| Crystal | Space group | Method | Volume [Å³ per atom] |
|---|---|---|---|
| tetragonal InPbS2 | P4/mmm, #123 | AM05 | 24.2 |
| Pb2HfSnO6 | P4/mmm | DFT (PBE) | 14.4 |